First-principles data

Ni5O8 in R-3m, no. 166 by r2SCAN+U => formation energy per atom -0.9 eV atom⁻¹
CoP in Pnma, no. 62 by DFT (r2SCAN) => formation energy per atom -0.5 eV atom⁻¹ [expt.: formation enthalpy -34 kcal/mol (298 K)]